SevenNet-l3i5 (machine-learned potential) predicts that the neutral V_O defect (next to 1 Ta and 2 Ti) in O4TaTi (P2_1/c, No. 14) (36-atom supercell, elemental reference states) has an E_f of 5.52 eV. WC gives the neutral Mn_Mo defect in MnMoNbTa (F-43m, No. 216) (32-atom supercell, elemental reference states) (remark: doubtful: it includes the strain energy of another functional's geometry) an E_f of -0.01 eV. PET-OMat-S (machine-learned potential) gives BiPSc2 (P6_3/mmc, No. 194) a lowest zone-center optical phonon frequency (negative if imaginary) of 50.22 cm⁻¹. r²SCAN gives the (11-20) AuHf4N2Zn surface (P-6m2, No. 187) (8.0 Å slab) an E_vac − EF of 3.33 eV.